Simulation summary

With r2SCAN+rVV10 on rescaled r2SCAN geometries, we obtain for one Ar atom captured by the Ti monovacancy in titanium monosilicide (TiSi) (Pnma) (7 Si and 4 Ti around the argon atom) (remark: not checked against measurements; the small cell strains the interstitial, raising its energy) an Eb of interstitial Ar to the vacancy (no ZPE, Eb > 0 for attraction) of 4.57 eV and an Ar–vacancy binding energy (relative to interstitial Ar, positive for attraction, with r2SCAN ZPE correction) of 4.58 eV.

With r2SCAN+rVV10 on rescaled r2SCAN geometries, we obtain for one Ar atom captured by the Ti monovacancy in titanium aluminide (TiAl) (P4/mmm) (4 Ti and 8 Al around the argon atom) (remark: not checked against measurements; run without spin, though r2SCAN would give the crystal moments) an Eb of interstitial Ar to the vacancy (no ZPE, Eb > 0 for attraction) of 4.24 eV and an Ar–vacancy binding energy (relative to interstitial Ar, positive for attraction, with r2SCAN ZPE correction) of 4.27 eV.